Calculations on ordered Cd0.5Zn0.5S (space group #156) with SevenNet-0 (machine-learned potential) yield a frequency of the lowest Γ-point optical mode (negative values denote imaginary frequencies) of 58.77 cm^-1.
With DFT-LDA, we obtain for ordered Cd0.5Hg0.5Cl2 (space group #12) a frequency of the lowest Γ-point optical mode (negative values denote imaginary frequencies) of 38.62 cm^-1.
Calculations on the strontium silver silicide SrAg2Si2 (space group #139) (-2% biaxial strain in the (001) plane) with PET-OMAD-S (machine-learned potential) yield a frequency of the lowest Γ-point optical mode (negative values denote imaginary frequencies) of 99.66 cm^-1.
Calculations on Pd2Ru2GeSi (space group P-6m2) with MACE-MPA-0 (machine-learned potential) yield a frequency of the lowest Γ-point optical mode (negative values denote imaginary frequencies) of 24.58 cm^-1.
With DFT-LDA, we obtain for the yttrium gallium nitride YGaN2 (space group #156) a frequency of the lowest Γ-point optical mode (negative values denote imaginary frequencies) of 120.5 cm^-1.
With PET-OMat-S (machine-learned potential), we obtain for CdZnTe2 (space group R3m) (-1.2% biaxial strain in the (0001) plane) a frequency of the lowest Γ-point optical mode (negative values denote imaginary frequencies) of 33.22 cm^-1.
With DFT (PBE), we obtain for zinc blende aluminum nitride (-1% uniaxial strain along [001]) a frequency of the lowest Γ-point optical mode (negative values denote imaginary frequencies) of 635.7 cm^-1, an average electronic part of the relative permittivity of 4.613, a long-wavelength refractive index n_∞ averaged over polarisation directions of 2.148 and a birefringence (n_e − n_o) of 0.003. Measurements on unstrained AlN (P63mc) find a refractive index of 2.2. Measurements on unstrained AlN (zinc blende, F-43m) find an electronic permittivity of 4.2.
Calculations on a nanosheet of indium monosulfide (InS) with PBE+D3(BJ)+SOC yield a frequency of the lowest Γ-point optical mode (negative values denote imaginary frequencies) of 41.73 cm^-1.
With r²SCAN+D3(BJ), we obtain for ordered In0.5Ga0.5Se (space group #160) a frequency of the lowest Γ-point optical mode (negative values denote imaginary frequencies) of 50.65 cm^-1.
With SevenNet-0 (machine-learned potential), we obtain for In2SiO5 (space group #62) a frequency of the lowest Γ-point optical mode (negative values denote imaginary frequencies) of 37.60 cm^-1.
With DFT (PBE), we obtain for hcp iron (-1.5% uniaxial strain along [11-20]) (remark: doubtful) a frequency of the lowest Γ-point optical mode (negative values denote imaginary frequencies) of 234.1 cm^-1.
Calculations on ordered AlP0.25As0.5Sb0.25 (space group #38) with SevenNet-l3i5+D3(BJ) (machine-learned potential) yield a frequency of the lowest Γ-point optical mode (negative values denote imaginary frequencies) of 55.55 cm^-1.
With DFT-LDA, we obtain for ordered Hg0.5Zn0.5Se (space group #186) a frequency of the lowest Γ-point optical mode (negative values denote imaginary frequencies) of 22.28 cm^-1.
With DFT (r2SCAN), we obtain for the potassium cadmium antimonide KCdSb (space group #129) (-0.75% uniaxial strain along [110]) (remark: doubtful) a frequency of the lowest Γ-point optical mode (negative values denote imaginary frequencies) of 24.55 cm^-1.
Calculations on a nanosheet of zirconium(IV) sulfide (ZrS2) (+0.75% uniaxial strain along a shortest lattice vector) with WC yield a frequency of the lowest Γ-point optical mode (negative values denote imaginary frequencies) of 155.6 cm^-1.
With PET-OMAD-S (machine-learned potential), we obtain for the molybdenum titanium nitride Mo3Ti4N7 (space group #12) a frequency of the lowest Γ-point optical mode (negative values denote imaginary frequencies) of 120.4 cm^-1.